Computed values

Co4MnNi3B4 (Amm2, No. 38) | r2SCAN meta-GGA | mean interatomic distance between manganese and its 15 nearest neighbouring atoms 2.484 Å